DFT results

## CaScCu2Si2 (P-3m1)
MACE-MPA-0 (machine-learned potential) results
heat of formation: -0.54 eV per atom

## Ag2AuTlTiS4 (P-42m)
PET-OMat-S (machine-learned potential) results
heat of formation: -0.54 eV per atom

## Hf4ZnAlN2 (P-6m2)
SCAN+rVV10 results
remark: doubtful: it includes the strain energy of another functional's geometry
heat of formation: -1.17 eV per atom

## La2Al2SeS3 (Pm)
DFT-PBEsol results
heat of formation: -1.47 eV per atom